Q: What does r²SCAN ΔSCF on r²SCAN+rVV10 geometries give for a surface Al atom (bonded to 8 Ni and 5 Al, and to C of the adsorbate; 2.0 Å below the adsorbate-free surface's top heavy atom) beside reacted CF (split into C (on Al and Ni) and F (on Al)) on bare NiAl(110) (coverage 1.08 per nm²) (remark: its lab check passed, but had no case like this; its calibration, in a metal, may not carry over; other products may be lower)?
A: The core-level Al 2p3/2 binding energy (from the Fermi level, calibrated to one measured line) is 72.63 eV.

Task: estimate the PBEsol on HSE06 geometries result for the complex formed by a Ga monovacancy and Hf incorporated on the In sublattice (V_{Ga}–Hf_{In}) in IGZO (InGaZnO₄) [P2/m] (Ga and Zn ordered in rows, charge -1, spin 1/2, on the In site with 6 O at a mean 2.19 Å, about C1 symmetry, nucleus: In with 6 O at 2.13 to 2.22 Å, 4.87 Å from the atom with the most spin) (remark: the isotropic part lacks core polarization).
Answer: isotropic ¹¹⁵In hyperfine coupling a -10.2 MHz and axial ¹¹⁵In hyperfine coupling b (A∥ = a + 2b) 0.42 MHz

Q: What does HSE06 give for C incorporated on the Zr sublattice (C_{Zr}) in polar orthorhombic zirconia (each chemical potential set to the energy per atom of the pure element) (remark: a hybrid suits this metal reservoir poorly; not checked against measurements)?
A: The formation energy with Fermi level in mid gap is 8.70 eV, the most stable charge with Fermi level in mid gap is 0.00 e, the formation energy with Fermi level at valence band top (charge +4) is 5.06 eV, the formation energy with Fermi level at valence band top (charge +2) is 6.70 eV, the formation energy with Fermi level at valence band top (charge 0) is 8.70 eV and the formation energy with Fermi level at valence band top (charge -2) is 17.27 eV.

Task: estimate the r²SCAN on HSE06 geometries result for a vacancy of O in hexagonal La2O3 [P-3m1] (charge -2, spin 1, on the O site with 4 La at a mean 2.39 Å, about C3v symmetry, nucleus: O with 6 La at 2.64 to 2.84 Å, 5.19 Å from the atom with the most spin, mean of 3 alike).
Answer: quadrupole coupling eQVzz/h of ¹⁷O 0.56 MHz and net spin on the atom (in its Voronoi cell) -0.009 electrons